{"formula": "interstitial O in loosely packed, low-density amorphous InGaZnO4 (4.75 g/cm³)", "xc": "HSE06 (relaxed in HSE06)", "remark": "a learned potential made the glass; not checked against measurements; it may sooner change its charge at most sites; a lower hop is often missed", "standard deviation over sites of the lowest single-hop barrier (charge 0, the O-O bond passes to another pair of O) [eV]": 0.16}